Calculated properties

r2SCAN+rVV10 gives a B atom (in BCl2; bonded to 2 Cl, and to Co of the surface) of reacted BCl3 (split into BCl2 (on Co and Si) and Cl (on Co and Si)) on adsorbate-free (111) surface of CoSi<sub>2</sub> with Si/Co/Si as its top three atomic layers (at a coverage of 0.91/nm²) (remark: other products may be lower) a shortest B–Cl bond length of 1.78 Å, a maximum bond distance r<sub>max</sub>(B–Cl) of 1.90 Å, a length of the B-Co bond to the substrate of 1.94 Å and a z coordinate relative to the highest non-hydrogen atom of the slab without adsorbate of 1.4 Å.
r2SCAN+rVV10 predicts that a B atom (in BCl2; bonded to 2 Cl, and to 2 Si of the surface) of reacted BCl3 (split into BCl2 (on Ni and Si) and Cl (on Si)) on NiSi(010) (clean surface, Pnma indexing, b = shortest axis) (at a coverage of 0.89/nm²) (remark: the thin slab distorts; the surface is metastable, as it has a lower form; other products may be lower) has a shortest B–Cl bond length of 1.81 Å, a maximum bond distance r<sub>max</sub>(B–Cl) of 1.90 Å, a shortest adsorbate–surface B–Si distance of 2.10 Å, a B-Si bond length to surface (max) of 2.12 Å and a z coordinate relative to the highest non-hydrogen atom of the slab without adsorbate of 1.5 Å.